First-principles data

the gas-phase dissociative electron attachment e⁻ + (CF3)2CHOH → CF3CH(O)CF3⁻ + H, parent molecule: hexafluoroisopropanol by B2GP-PLYP-D3(BJ)//ωB97X-D3(BJ) (remark: not checked against measurements) → reaction threshold energy from thermochemistry at 0 K 1.23 eV
MgO (Fm-3m), Ge on Mg's site by DD-RSH-CAM (remark: the host's gap may be too wide) → (+2/0) charge transition level above the VBM 5.71 eV, (+2/0) charge transition level below the CBM 2.81 eV
InGaZnO₄ (amorphous, low density, 5.53 g/cm³), In atom (neighbours O at 2.14, 2.16, 2.20, 2.25 and 2.45 Å; H at 1.80 Å; nearest metal Ga at 3.10 Å; 1.8 Å from the defect) at an O vacancy holding one H (charge -1; as H on metal; the missing O was bonded to 2 In and 1 Zn; nearest metals In at 2.0 Å, In at 2.1 Å, Zn at 2.7 Å, Zn at 3.5 Å and In at 3.6 Å) by HSE06 on r²SCAN geometries (remark: such values missed their lab check, which had only other elements; a learned potential made the glass; it may ionize in a larger cell; metals trap two of the electrons, and in HSE06 such forms are almost never as stable as charge +1) → ¹¹⁵In nuclear quadrupole coupling constant (C_Q) -246 MHz, EFG tensor asymmetry 0.57
amorphous SiO₂ surface bearing 4.1 OH groups per nm², full inhibitor layer of 1-hexene (bound by BuCHCH2 + H* → C6H13*), supercell area 1.45 nm², surface density 3.4 molecules per nm² by optB88-vdW//r²SCAN+rVV10 (remark: r2SCAN+rVV10 missed its lab check on layers' densities and losses; one patch of a glass that a learned potential made; the slab has a lower form; this layer may not form) → mean reaction energy, ΔE_rxn, per molecule -1.18 eV, reaction energy of putting back the most weakly held molecule -1.20 eV
TlMo₃Te₃ (No. 176), r2SCAN-optimized geometry by HSE06 (remark: without dispersion, so weakly bound layers or chains may lie too far apart; its Fermi surface is small, so slight doping could change this greatly; this method found a gap on its coarse mesh, which may be false) → areal ballistic conductance for transport normal to the (0001) plane 0.0950 ×10¹⁵ S/m², areal ballistic conductance for transport normal to the (10-10) plane 0.00464 ×10¹⁵ S/m², areal ballistic conductance for transport normal to the (11-20) plane 0.00473 ×10¹⁵ S/m², areal ballistic conductance for transport normal to the (10-11) plane 0.0834 ×10¹⁵ S/m²
antipolar o-ZrO₂ (Pbca) with 3.12% Mg cation substitution compensated by 1.56% vacancies on the O sublattice, Zr₃₁MgO₆₃ SQS supercell, one configuration, matched to the polar phase's (001) plane at +2% biaxial strain, own lowest-energy orientation by LDA (remark: not checked against measurements) → calculated VBM–CBM gap (counting any defect levels) 3.64 eV
the gas-phase reaction AuCl(PEt3) → AuCl + PEt3 by a collision-limit estimate on ωB97M(2)//PBE0-D3(BJ) (remark: not checked against measurements) → log10 k∞ (s⁻¹), upper bound, 200 °C -15.8, log10 k∞ (s⁻¹), upper bound, 300 °C -9.8, log10 k∞ (s⁻¹), upper bound, 400 °C -5.6
gaseous Ti(NEt2), name: (diethylamido)titanium by r²SCAN-D4//ωB97X-D3(BJ) (remark: not checked against measurements; a ground state's spin is unsure; not a one-electron transition, so may not be a spectrum's first strong band) → vertical ionization energy 5.84 eV